[r²SCAN] HoCuIn in P-62m, (21-31) facet: surface energy σ = 1.34 J/m²
[G0W0 with spin-orbit coupling] Zn2InAsTe2 in P3m1: computed VBM–CBM gap = 1.19 eV
[r²SCAN+U] Ni3Mn3V4O16 in C222_1, (110) facet: surface energy σ = 0.89 J/m²
[r²SCAN+rVV10] BeZnAsI in P2_1/m: magnetization M = 0.00 μ_B/atom
[r²SCAN] LaCo2Al9 in Cmc2_1: V/N = 16.7 Å^3/atom
[r²SCAN+rVV10] CsLuO2 in R-3m: magnetization M = 0.00 μ_B/atom
[r²SCAN+rVV10] GeNb2Mo2S8 in Cmce: bulk modulus B_0 = 70 GPa
[r²SCAN+U] monoclinic neodymium sesquioxide: shear modulus = 54 GPa, E = 142 GPa